AuCs₂Br₅ (I4mm), 197Au Mössbauer parameters / r2SCAN+rVV10 / QS(Au) -0.57 mm/s / zz component of the Au electric-field-gradient tensor in its principal axis system -5.37 ×10²¹ V/m² / Au quadrupolar asymmetry parameter η_Q 0.00
Ba₅Ge₂Bi (I4/mcm) / r²SCAN / magnetic moment per atom 0.00 Bohr magnetons per atom
Sr4Au3Zn (Pmm2) / r²SCAN / width of the energy range where the principal components of Re ε differ in sign 0.00 eV
Ir2SnGe (Pmmn), 193Ir Mössbauer spectrum / r²SCAN / QS(Ir) -3.90 mm/s / zz component of the Ir electric-field-gradient tensor in its principal axis system -25.1 ×10²¹ V/m² / Ir quadrupolar asymmetry parameter η_Q 0.25
BaYAu (P4/nmm) / r²SCAN / magnetic moment per atom 0.00 Bohr magnetons per atom
Pd₂SeBr₂ (I4₁/amd) / r2SCAN+rVV10 shifted to the HSE06 gap / α at 589 nm (direct transitions only) 1.7 per μm
Au₇Ag₂Ge₂ (Immm) / r²SCAN / Ge quadrupolar asymmetry parameter η_Q 0.25
PdGeS₃ (C2/m) / r2SCAN+rVV10 and r2SCAN / polaron-renormalized hole effective mass 1.2 mₑ
MgBaP₂O₇ (P2₁/c), at 300 K / r²SCAN / median mean free path of heat-carrying phonons 21 nm / median relaxation time τ of the heat carriers 6.5 ps
RaSr₂OsO₈ (P2/m) / r²SCAN / zz component of the Os electric-field-gradient tensor in its principal axis system 11.2 ×10²¹ V/m² / Os quadrupolar asymmetry parameter η_Q 0.16 / absolute value of eQV_zz/h at the osmium nucleus 233 MHz / highest nuclear quadrupole resonance frequency of osmium 117 MHz
HfPt4Zn2In (P4/mmm) / r²SCAN / zz component of the Hf electric-field-gradient tensor in its principal axis system 2.00 ×10²¹ V/m² / absolute value of eQV_zz/h at the hafnium nucleus 163 MHz / highest nuclear quadrupole resonance frequency of hafnium 34.9 MHz / zz component of the Pt electric-field-gradient tensor in its principal axis system -15.1 ×10²¹ V/m² / Pt quadrupolar asymmetry parameter η_Q 0.61
IrRhTe₄ (P2/m), 193Ir Mössbauer parameters / r2SCAN+rVV10 / QS(Ir) 0.83 mm/s / zz component of the Ir electric-field-gradient tensor in its principal axis system 5.38 ×10²¹ V/m² / Ir quadrupolar asymmetry parameter η_Q 0.15